DFT results

3C-SiC (space group #216), aluminum atom occupying a silicon lattice site (AlSi), Δμ_i = 0 for all elements, relative to the elemental phases; r2SCAN with HSE06 band edges (remark: not checked against measurements); formation energy with the Fermi level at midgap: 1.34 eV; thermodynamically stable charge state at E_F = E_VBM + E_g/2: -1 e
YAG (Y3Al5O12) (space group Ia-3d), C on Al's site, on the 24d site with 4 O neighbours at a mean 1.77 Å, with the pure elements as reservoirs; DFT-HSE06 (remark: not checked against measurements); formation energy with the Fermi level at midgap: 6.12 eV; thermodynamically stable charge state at E_F = E_VBM + E_g/2: 1 e; defect formation energy of the +1 charge state for E_F at the valence band edge: 2.97 eV; defect formation energy of the -1 charge state for E_F at the valence band edge: 13.15 eV
cassiterite (SnO₂), substitutional erbium impurity at the tin site, chemical potentials referenced to the elemental phases; r2SCAN with HSE06 band edges (remark: the guest's 4f shell is frozen; not checked against measurements); formation energy with the Fermi level at midgap: -2.62 eV; thermodynamically stable charge state at E_F = E_VBM + E_g/2: -1 e
periclase (MgO), indium atom occupying a magnesium lattice site (InMg), Δμ_i = 0 for all elements, relative to the elemental phases; DFT-HSE06 (remark: a lower state may be missing; not checked against measurements); formation energy with the Fermi level at midgap: 3.73 eV; thermodynamically stable charge state at E_F = E_VBM + E_g/2: 1 e; defect formation energy of the +1 charge state for E_F at the valence band edge: 0.46 eV; defect formation energy of the -1 charge state for E_F at the valence band edge: 12.16 eV
2H-MoS₂, antimony atom occupying a molybdenum lattice site (SbMo), Δμ_i = 0 for all elements, relative to the elemental phases; DFT-HSE06 (remark: a hybrid suits this metal reservoir poorly; not checked against measurements); formation energy with the Fermi level at midgap: 5.37 eV; thermodynamically stable charge state at E_F = E_VBM + E_g/2: -1 e; defect formation energy of the 0 charge state for E_F at the valence band edge: 5.87 eV; defect formation energy of the -1 charge state for E_F at the valence band edge: 6.09 eV
ordered Sc₀.₁₂₅Al₀.₈₇₅N (space group #8), beryllium atom occupying a scandium lattice site (BeSc), ordered alloy, chemical potentials referenced to the elemental phases; r2SCAN with HSE06 band edges (remark: not checked against measurements); formation energy with the Fermi level at midgap: 1.75 eV; thermodynamically stable charge state at E_F = E_VBM + E_g/2: -1 e
ordered Hf₀.₅Zr₀.₅O₂ (space group #4), chromium atom occupying a hafnium lattice site (CrHf), ordered alloy, chemical potentials referenced to the elemental phases; rev-vdW-DF2 with HSE06 band edges (remark: not checked against measurements); formation energy with the Fermi level at midgap: 5.54 eV; thermodynamically stable charge state at E_F = E_VBM + E_g/2: -1 e
ferroelectric orthorhombic HfO₂, iridium atom occupying a hafnium lattice site (IrHf), Δμ_i = 0 for all elements, relative to the elemental phases; DFT-HSE06 (remark: a hybrid suits this metal reservoir poorly; not checked against measurements); formation energy with the Fermi level at midgap: 9.73 eV; thermodynamically stable charge state at E_F = E_VBM + E_g/2: -1 e; defect formation energy of the +3 charge state for E_F at the valence band edge: 7.27 eV; defect formation energy of the +2 charge state for E_F at the valence band edge: 7.39 eV; defect formation energy of the +1 charge state for E_F at the valence band edge: 8.38 eV; defect formation energy of the 0 charge state for E_F at the valence band edge: 10.10 eV
hexagonal CdSe, magnesium atom occupying a cadmium lattice site (MgCd), Δμ_i = 0 for all elements, relative to the elemental phases; rev-vdW-DF2 with HSE06 band edges (remark: not checked against measurements); formation energy with the Fermi level at midgap: -1.43 eV; thermodynamically stable charge state at E_F = E_VBM + E_g/2: 0.00 e
ordered In₀.₇₅Al₀.₂₅As (space group #215), oxygen atom occupying an arsenic lattice site (OAs), ordered alloy, chemical potentials referenced to the elemental phases; DFT-HSE06 (remark: not checked against measurements); formation energy with the Fermi level at midgap: -0.95 eV; thermodynamically stable charge state at E_F = E_VBM + E_g/2: 1 e; defect formation energy of the +1 charge state for E_F at the valence band edge: -1.47 eV; defect formation energy of the -1 charge state for E_F at the valence band edge: 0.11 eV
C (space group Fd-3m), Zr on C's site, with the pure elements as reservoirs; r2SCAN with HSE06 band edges (remark: not converged with the cell's size; not checked against measurements); formation energy with the Fermi level at midgap: 13.50 eV; thermodynamically stable charge state at E_F = E_VBM + E_g/2: 0.00 e
cristobalite-like GeSe₂ (space group #122), hydrogen atom occupying a selenium lattice site (HSe), Δμ_i = 0 for all elements, relative to the elemental phases; DFT-HSE06 (remark: not checked against measurements); formation energy with the Fermi level at midgap: 1.35 eV; thermodynamically stable charge state at E_F = E_VBM + E_g/2: -1 e; defect formation energy of the +1 charge state for E_F at the valence band edge: 0.62 eV; defect formation energy of the 0 charge state for E_F at the valence band edge: 1.58 eV; defect formation energy of the -1 charge state for E_F at the valence band edge: 2.58 eV
cubic BAs, carbon interstitial defect (Cᵢ), Δμ_i = 0 for all elements, relative to the elemental phases; r2SCAN with HSE06 band edges (remark: a lower state may be missing; not checked against measurements); formation energy with the Fermi level at midgap: 5.59 eV; thermodynamically stable charge state at E_F = E_VBM + E_g/2: 0.00 e
α-Si₃N₄ (space group #159), zinc atom occupying a silicon lattice site (ZnSi), substitutional on Wyckoff site 6c, surrounded by 4 nitrogen atoms at a mean 1.73 Å, atoms taken from and returned to the pure elements; r2SCAN with HSE06 band edges (remark: not checked against measurements); formation energy with the Fermi level at midgap: 3.32 eV; thermodynamically stable charge state at E_F = E_VBM + E_g/2: -2 e
bixbyite In2O3 (space group Ia-3), interstitial Cl, with the pure elements as reservoirs; rev-vdW-DF2 with HSE06 band edges (remark: a lower state may be missing; not checked against measurements); formation energy with the Fermi level at midgap: 3.16 eV; thermodynamically stable charge state at E_F = E_VBM + E_g/2: 1 e
wurtzite ZnO, aluminum atom occupying a zinc lattice site (AlZn), Δμ_i = 0 for all elements, relative to the elemental phases; r2SCAN with HSE06 band edges (remark: not checked against measurements); formation energy with the Fermi level at midgap: -4.60 eV; thermodynamically stable charge state at E_F = E_VBM + E_g/2: 1 e